Calculated properties

bare (100) face of MgO, Cl atom (bonded to Al, and to Mg of the surface; one of 2 alike) of intact adsorbed AlCl3, coverage 0.71 per nm² by HSE06 ΔSCF on r2SCAN+rVV10 geometries (remark: not checked against measurements) → Cl 2p3/2 CLS vs. Al-bonded Cl in gas-phase AlCl$_3$ -2.64 eV